FeCoNi8 (space group P4/m)
functional: AM05
remark: doubtful: it includes the strain energy of another functional's geometry
enthalpy of mixing ΔH_mix from the I4/m end members CoNi4 and FeNi4: -1.752 meV/atom